formula; space group; system; theory; remark; result
amorphous SiO2 with 4.1×10¹⁴ OH/cm²; -; "reaction O-H* + Ru(PhEt)(Et-chd) → O-Ru(PhEt)(Et-chd·H)* (Ru(PhEt)(Et-chd) = (1-ethyl-1,4-cyclohexadiene)(ethylbenzene)ruthenium) at a full inhibitor layer of butylphosphonic acid (bound by BuPO3H2 + OH* → PC4H10O3* + H2O; 3.4 per nm²), less one molecule per cell,, simulation cell cross-section 1.45 nm²"; r2SCAN+rVV10; "a spectator ligand has slipped on or left its metal; an unconfirmed saddle; one patch of a glass that a learned potential made; the slab has a lower form"; "Bader partial charge on the reacting O atom in the transition-state structure -1.56 e; Bader partial charge on the reacting H atom in the transition-state structure 0.07 e; Bader partial charge on the reacting Ru atom in the transition-state structure 0.77 e; Bader partial charge on the reacting C atom in the transition-state structure -0.09 e"
adsorbed C2H5 on Ni–Si-terminated NiSi(010) (lattice constants ordered b < a < c); -; -; RPBE//rev-vdW-DF2; the same calculation in rev-vdW-DF2 missed its lab check; formation energy referenced to gas-phase CH4 and H2 1.04 eV
a free-standing (111) film of 8 cation layers cut from cubic (Fm-3m) ZrO2; -; bare, held to its symmetry; LDA on r2SCAN+rVV10 geometries; "not checked against measurements; keeps its phase only while its symmetry is held"; "surface energy per unit area (mean of both faces) 1.26 J m⁻²; relative energy with the bulk monoclinic (P21/c) phase set to zero 315.3 meV per cation; size of the vacuum-level shift from one face to the other 0.00 eV"
Cl in place of one Ru atom 4.2 Å below the Al/Ru-terminated RuAl(110) surface; -; -; rev-vdW-DF2; -; "height of Cl relative to the top atomic plane of the clean surface -3.67 Å; off-centre displacement of the chlorine atom 0.65 Å; shortest Cl–Al distance 2.36 Å; shortest Cl–Ru distance 2.57 Å; QTAIM charge of Cl -0.86 e; maximum displacement of the host atoms 0.44 Å"
SiH4* → SiH3* + H* on acac-precovered Rh(111) (1.9 acac/nm²); -; 1.57 nm² cell, acac: acetylacetonate; optB88-vdW//rev-vdW-DF2; "not checked against measurements; an adsorbed state may be short-lived; it may split as it lands"; reaction energy with each species adsorbed separately -1.57 eV
bcc Sr; -; r2SCAN lattice parameters and atomic positions; r2SCAN + Boltzmann transport with a constant mean free path; "this method missed its lab check; the bands' parts of the mean Hall coefficient nearly cancel, so unequal scattering could change even its sign"; "Hall carrier concentration nH at 295 K (from the magnitude of the mean RH) 6.02 ×10²² cm⁻³; Hall mobility μH at 295 K per nanometer of mean free path 0.402 cm2/V·s"
gas-phase negative ion formation via e⁻ + ScCl3(C2H4) → ScCl2(C2H4)⁻ + Cl; -; -; PBE0-D3(BJ)//ωB97X-D3(BJ); not checked against measurements; 0 K thermochemical limit for the reaction 2.50 eV
SiO2 on (001) silicon (model 4); -; mean line of the regular O atoms inside the amorphous SiO2 in a stack; PBEsol ΔSCF on HSE06 geometries; one small model of the interface; depth of the O 1s core level below the Si valence band maximum, calibrated using one measured XPS peak 532.78 eV
the Mo2N (fcc metal with ordered N in half of its octahedral holes)(001) / bcc W(110) junction; -; listed from the bottom up, matched at 3:8 surface cells, strained by up to 2.7%, each crystal's close-packed rows turned from the last one's by 8°; LAK + Landauer transport; "the same calculation in r2SCAN missed its lab check on sharp joins of pure metals; an idealized interface; may not be converged"; "specific resistance 2.63 fΩ m²; average interface reflection coefficient for electrons coming from the Mo2N below 68.1 %; mean electron reflectivity seen from the upper W 65.0 %; ballistic Landauer conductance per unit area 0.2527 ×10¹⁵ S/m²"
Ag substituting for Al at the Σ3 (112)[1-10] symmetric tilt grain boundary in CsCl-type NiAl; -; 1.24 solute atoms per nm²; r2SCAN; -; "shortest silver-aluminum distance 2.50 Å; shortest silver-nickel distance 2.57 Å; Bader partial charge on the Ag solute -0.64 e; additional expansion perpendicular to the boundary plane vs. the clean boundary 0.02 Å"
amorphous HfO2 with 6.7×10¹⁴ OH/cm²; -; (cyclopentadienyl)tris(dimethylamido)hafnium adsorbed, simulation cell cross-section 1.19 nm²; r2SCAN+rVV10; "includes a rearrangement of the surface; one patch of a glass that a learned potential made"; "closest approach of the molecule's Hf to any surface O atom 2.12 Å; closest approach of the molecule's N to any surface Hf atom 2.43 Å; closest approach of the molecule's N to any surface H atom 1.70 Å; maximum relative elongation of the molecule's Hf–N bonds on adsorption 14 %; Bader charge of the adsorbate 0.07 e"
the gas-phase dissociative electron attachment e⁻ + GeOBr → GeO⁻ + Br; -; -; CCSD(T)//ωB97X-D3(BJ); not checked against measurements; 0 K thermochemical limit for the reaction 0.54 eV
diamond cubic Si; Fd-3m; Zn on Si's site next to interstitial H, charge 0, C1 but nearly Cs symmetry, atom: the defect's H, with 1 Si and 1 Zn as neighbours; r2SCAN; -; bond angle θ(Si-H-Zn) 159 degrees
bixbyite In2O3; Ia-3; Si on In's site next to interstitial H, charge +2, C1 symmetry, local vibrational mode: the highest of 7, mainly a stretch of O-H; r2SCAN; rough, as the stretch pulls hard on its neighbours; "harmonic frequency 3386 cm^-1; harmonic LVM frequency ω after D-for-H substitution at the defect 2463 cm^-1; ¹⁸O-labelled mode wavenumber in the harmonic approximation (label replacing one ¹⁶O at 0.98 Å from the H of the defect) 3375 cm^-1"
4H-SiC (P63mc) with Ge on 0.781% of the Si sites (3.8×10²⁰ cm⁻³); -; periodic array of neutral dopants, site beside 4 C (hexagonal), at the undoped r2SCAN lattice, site symmetry 3m, no spin-orbit coupling; r2SCAN; "the same calculation in HSE06 missed its lab check; another form is close in energy, and other methods may prefer it"; calculated energy gap change due to doping, between the band edges of host character 0.003 eV
4H-SiC; -; substitutional Al on the C site, 4H structure, defect on C_h with net charge +1 and 2 unpaired electrons, carrier scattering not included, 1e20 defects per cm³, mean over crystal directions; r2SCAN + T-matrix and Boltzmann transport; "this method missed its lab check on dopants that give free carriers; the defect's scattering is probably a little low; leaves out scattering by the defect's spin or reorientation"; lattice thermal conductivity at 300 K with defect scattering from force-constant changes only 168 W/m-K